DFT results

r2SCAN+rVV10 predicts that Y₅La₃Se₈ (space group R3̄m, #166) has a nearest neighbours (Y–Se) of 2.86 Å and a nearest neighbours (La–Se) of 3.01 Å.

r2SCAN+rVV10 predicts that C₁₂H₁₄O₇ (space group P2₁, #4) has a nearest neighbours (C–H) of 1.08 Å, a nearest neighbours (C–O) of 1.20 Å and a nearest neighbours (C–C) of 1.33 Å.

r2SCAN gives Sc3MgO (space group Cmcm) a nearest neighbours (Sc–O) of 2.24 Å and a nearest neighbours (Sc–Mg) of 3.01 Å.

r2SCAN predicts that KH3Cl4 (space group R-3c) has a nearest neighbours (H–Cl) of 1.34 Å and a nearest neighbours (K–Cl) of 3.21 Å.

r2SCAN+rVV10 predicts that Rb5NaAs2 (space group P63/mmc) has a nearest neighbours (Na–As) of 2.74 Å, a nearest neighbours (Rb–As) of 3.51 Å and a nearest neighbours (Rb–Na) of 3.51 Å.

r2SCAN+rVV10 predicts that ZnCd₃Cl₈ (space group R3̄m, #166) has a nearest neighbours (Zn–Cl) of 2.49 Å and a nearest neighbours (Cd–Cl) of 2.61 Å.

r2SCAN predicts that Sr3Ga2NbO9 (space group P-3m1) has a nearest neighbours (Ga–O) of 1.96 Å, a nearest neighbours (Nb–O) of 1.97 Å and a nearest neighbours (Sr–O) of 2.73 Å.

r2SCAN+rVV10 predicts that Sn₂InAgSe₆ (space group C2/c, #15) has a nearest neighbours (Sn–Se) of 2.54 Å, a nearest neighbours (Ag–Se) of 2.61 Å and a nearest neighbours (In–Se) of 2.61 Å.

r2SCAN+U gives Na3TbMo2O6 (space group C2/m) a nearest neighbours (Mo–O) of 2.17 Å, a nearest neighbours (Tb–O) of 2.27 Å and a nearest neighbours (Na–O) of 2.35 Å.

r2SCAN+rVV10 gives Ta3WSe2S6 (space group Imm2) a nearest neighbours (W–S) of 2.43 Å, a nearest neighbours (Ta–S) of 2.45 Å and a nearest neighbours (Ta–Se) of 2.58 Å.

r2SCAN predicts that TaRh6In5 (space group Cmmm) has a nearest neighbours (Ta–Rh) of 2.71 Å and a nearest neighbours (Rh–In) of 2.72 Å.

r2SCAN gives La2NCl (space group R-3m) a nearest neighbours (La–N) of 2.56 Å and a nearest neighbours (La–Cl) of 3.11 Å.

r2SCAN gives nickel germanide (NiGe) (space group P6/mmm, #191) a nearest neighbours (Ni–Ge) of 2.43 Å.

r2SCAN gives Ni₄Sr₃As₄ (space group Immm, #71) a nearest neighbours (Ni–As) of 2.31 Å, a nearest neighbours (Sr–As) of 3.11 Å and a nearest neighbours (Sr–Ni) of 3.14 Å.

r2SCAN+rVV10 gives Ag₂TmDyTe₄ (space group Cmm2, #35) a nearest neighbours (Ag–Te) of 2.87 Å, a nearest neighbours (Tm–Te) of 2.98 Å and a nearest neighbours (Dy–Te) of 3.02 Å.

r2SCAN gives PdNi₄Sc (space group F4̄3m, #216) a nearest neighbours (Ni–Ni) of 2.36 Å, a nearest neighbours (Ni–Pd) of 2.78 Å and a nearest neighbours (Sc–Ni) of 2.79 Å.

r2SCAN gives Zn₅Tb₄Ge₆ (space group Cmc2₁, #36) a nearest neighbours (Zn–Ge) of 2.43 Å, a nearest neighbours (Tb–Ge) of 2.90 Å and a nearest neighbours (Tb–Zn) of 2.92 Å.

r2SCAN predicts that NiRh5Zn2B2 (space group P4/mbm) has a nearest neighbours (Rh–B) of 2.11 Å, a nearest neighbours (Ni–Rh) of 2.51 Å and a nearest neighbours (Zn–B) of 2.55 Å.

r2SCAN predicts that SrAuGe (space group P-6m2) has a nearest neighbours (Au–Ge) of 2.56 Å and a nearest neighbours (Sr–Au) of 3.39 Å.

r2SCAN+rVV10 gives TaSe₂S (space group Cmcm, #63) a nearest neighbours (Ta–S) of 2.42 Å and a nearest neighbours (Ta–Se) of 2.65 Å.

r2SCAN+U gives RhFeLi₃O₅ (space group P1̄, #2) a nearest neighbours (Rh–O) of 1.96 Å, a nearest neighbours (Fe–O) of 1.97 Å and a nearest neighbours (Li–O) of 2.06 Å.

r2SCAN gives Ba2Au3Ga4Bi (space group P-4m2) a nearest neighbours (Au–Ga) of 2.59 Å, a nearest neighbours (Ga–Bi) of 2.86 Å and a nearest neighbours (Ba–Ga) of 3.53 Å.

r2SCAN gives GaZn₆Au (space group P1̄, #2) a nearest neighbours (Zn–Zn) of 2.56 Å, a nearest neighbours (Zn–Ga) of 2.58 Å and a nearest neighbours (Au–Zn) of 2.62 Å.

r2SCAN+rVV10 gives HgFr₂Te₂ (space group C2/m, #12) a nearest neighbours (Hg–Te) of 2.62 Å and a nearest neighbours (Fr–Te) of 3.95 Å.

r2SCAN predicts that AuPt₂RhBa₈ (space group P2/m, #10) has a nearest neighbours (Ba–Rh) of 3.08 Å, a nearest neighbours (Ba–Pt) of 3.12 Å and a nearest neighbours (Ba–Au) of 3.26 Å.

r2SCAN predicts that Au₂MgSc₂ (space group P4/mbm, #127) has a nearest neighbours (Sc–Au) of 2.80 Å and a nearest neighbours (Mg–Au) of 2.98 Å.

r2SCAN predicts that Pd₆ZrSr (space group P4/mmm, #123) has a nearest neighbours (Pd–Pd) of 2.78 Å, a nearest neighbours (Zr–Pd) of 2.78 Å and a nearest neighbours (Sr–Pd) of 2.90 Å.

r2SCAN gives Mo₄Sr₅Ba₇N₁₆ (space group P2₁, #4) a nearest neighbours (Mo–N) of 1.86 Å, a nearest neighbours (Sr–N) of 2.54 Å and a nearest neighbours (Ba–N) of 2.68 Å.

r2SCAN predicts that ZnPtRuMn (space group F4̄3m, #216) has a nearest neighbours (Mn–Pt) of 2.62 Å and a nearest neighbours (Ru–Zn) of 2.62 Å.

r2SCAN+rVV10 predicts that C₂₃H₁₄O (space group P1̄, #2) has a nearest neighbours (C–H) of 1.08 Å, a nearest neighbours (C–O) of 1.23 Å and a nearest neighbours (C–C) of 1.36 Å.

r2SCAN predicts that MgCu₂Rb₃Cl₉ (space group P3̄m1, #164) has a nearest neighbours (Cu–Cl) of 2.43 Å, a nearest neighbours (Mg–Cl) of 2.50 Å and a nearest neighbours (Rb–Cl) of 3.46 Å.

r2SCAN gives Zr₃C (space group R3̄m, #166) a nearest neighbours (Zr–C) of 2.31 Å and a nearest neighbours (Zr–Zr) of 3.23 Å.